Calculated properties

amorphous In2O3, In atom (neighbours O at 2.10, 2.11, 2.12 and 2.16 Å; H at 1.99 Å; nearest metal In at 3.09 Å; 1.99 Å from the defect) at an O vacancy holding two H (charge 0; as two H on metals; the missing O was bonded to 4 In; nearest metals In at 2.0 Å, In at 2.2 Å, In at 2.3 Å, In at 2.4 Å and In at 3.3 Å); HSE06 ΔSCF on r2SCAN geometries (remark: not checked against measurements; a learned potential made the glass); In 3d core-level binding energy shift relative to the In average in the defect-free film: 0.29 eV
TaN(001)/a-Al₂O₃/TaN(001) MIM structure with 4.8 added oxygen atoms per nm², O atom (bonded to 3 Al at 1.77 to 2.11 Å; 2.1 Å from the defect's centre; 3.4 Å into the amorphous Al2O3 from the electrode's outer plane) at an O vacancy (2.0 Å into the amorphous Al2O3 from the electrode's outer plane) in a stack; DFT-r2SCAN (remark: one small model of the interface; the stack has a lower, rebuilt form; includes a wider rearrangement of the stack); q_Bader(O) in the ground state: -1.72 e; electron gain on the core-hole atom in bands within about 1 eV of the Fermi level: 0.00